First-principles data

r²SCAN gives a neutral Zr vacancy (V_{Zr}) (site 1 of 3) in SnZr₅Sb₂ (C2/c) (simulation box of 32 atoms) a density of states within about 0.4 eV of the Fermi level of 0.687 states/eV per atom.
r²SCAN gives the Ni₂Sc₃Mg (101) surface (P4/mmm) (9.1 Å thin film) a mean distance to the nearest neighbour of 2.690 Å, a distance between the film's outermost nuclei of 7.659 Å and a shortest distance between two atoms of 2.470 Å.
r²SCAN gives Sn₃SiGe₂N₈ (Cm) (remark: doubtful: two programs disagree under PBEsol) a formation energy of -0.04 eV/atom.
HSE gives NiAs-type MgTe (P63/mmc) a computed band gap of 1.50 eV. Measurements on MgTe (zincblende, F-43m) find a band gap of 3.4 eV (direct, low temperature).
r2SCAN+rVV10 gives substitutional Pb on the As site (Pb_{As}) (4-fold site) in Rh₄TiCa₂As₃ (P4̄m2) (site fraction 1/9) a substitution energy of 1.79 eV.
r2SCAN+rVV10 gives a sheet of CrPS4 (C2/m) (1 layer) a net magnetic moment of 0.50 μB/atom.
GGA-PBEsol gives Ga₂Cu₂ScCa (P3̄m1) a volume of 18.0 Å³/atom.
HSE gives the AlZnCa (100) surface (Imm2) (6.8 Å thin film) a work function of 3.55 eV.
GGA-PBEsol gives the (001) surface of CrP4 (C2/c) (7.9 Å film) (remark: doubtful) a surface energy of 1.08 J/m2.
SOGGA gives IrCoPt (I4mm) a density of states within about 0.4 eV of the Fermi level of 1.271 states/eV per atom and a largest spin moment on one atom of 1.656 μB.
HSE predicts that the RhWV₂ (110) surface (P4/mmm) (8.6 Å thin film) has a computed band gap of 0.00 eV.
r²SCAN predicts that Au₁₆PtPd₃U₄ (P4̄3m) (remark: doubtful: it includes the strain energy of another functional's geometry) has an energy of mixing from UPdAu4 and UPtAu4 in the F-43m structure of -170.1 meV/atom.